Calculated properties

PBE run on Hf2CO (R-3m) finished: electronic density of states near the Fermi level (within about 0.4 eV) = 0.270 states/eV per atom
PBEsol run on InCu3O2 (R-3m), (0001) surface, 9.7 Å film finished: electronic density of states near the Fermi level (within about 0.2 eV) = 0.061 states/eV per atom
LDA run on Zn2Mg3O5 (1 0 0) (C2/m), film thickness 17.1 Å finished: average nearest-neighbor distance = 2.018 Å, slab thickness d between the centres of the outermost atoms = 16.19 Å, smallest interatomic separation = 1.850 Å
PBEsol run on Al2Ga2Sr (C2/m), lanthanum atom occupying a strontium lattice site, 25% La substitution finished: unit-cell edge length a = 11.68 Å, lattice constant b = 4.400 Å, unit-cell edge length c = 8.818 Å, average distance from the impurity site to the 16 nearest atoms = 3.410 Å, relative change in volume per atom = -1.092 %
r2SCAN run on Si finished: calculated energy band gap = 0.8 eV [expt.: band gap = 1.1 eV (diamond structure, 0 K)]
MACE-MPA-0 (machine-learned potential) run on Ge3C (R3m), neutral Ge-on-C antisite, 28-atom cell, Ge-rich finished: defect formation energy = 0.9 eV
PBE run on NaFeAs, (100) film, about 8 Å thick (on the ordered crystal's own axes) finished: workfunction = 3.2 eV
LDA run on 4H-Ge (0001), film thickness: 6.6 Å, termination: H finished: conduction band minimum below the vacuum level = 4.1 eV